{"formula": "CuRh2Ti", "sg": "No. 123", "case": "(1 1 1) facet", "xc": "r²SCAN", "electron work function [eV]": 4.81}
{"formula": "PtRhGe", "sg": "No. 62", "case": "(2 0 1) facet", "xc": "r²SCAN", "electron work function [eV]": 4.86}
{"formula": "Ti2Sb", "sg": "No. 139", "case": "(0 0 1) facet", "xc": "r²SCAN", "electron work function [eV]": 3.54}
{"formula": "NiCsAs", "sg": "No. 62", "case": "(1 0 0) facet", "xc": "r²SCAN", "electron work function [eV]": 2.35}
{"formula": "Ta2Os", "sg": "P4/nmm", "case": "(001) surface", "xc": "r²SCAN", "electron work function [eV]": 4.13}
{"formula": "Ni4Pr2LaBa", "sg": "No. 11", "case": "(0 0 1) facet, spin polarisation off", "xc": "r²SCAN", "electron work function [eV]": 2.08}
{"formula": "BeRh2H2", "sg": "No. 139", "case": "(1 0 3) facet", "xc": "PBE", "electron work function [eV]": 5.13}
{"formula": "GaTh2", "sg": "No. 140", "case": "(1 1 2) facet", "xc": "PBE", "electron work function [eV]": 3.26}
{"formula": "ZrPt", "sg": "Pmma", "case": "(001) surface", "xc": "r2SCAN+rVV10", "electron work function [eV]": 3.68}
{"formula": "LaAlSi2", "sg": "P-3m1", "case": "(0001) surface", "xc": "r²SCAN", "electron work function [eV]": 4.30}
{"formula": "Pt2BaB2C", "sg": "No. 139", "case": "(1 1 2) facet", "xc": "r²SCAN", "electron work function [eV]": 3.22}
{"formula": "Cu2CsSi", "sg": "No. 194", "case": "(0001) facet", "xc": "r2SCAN+rVV10", "electron work function [eV]": 1.61}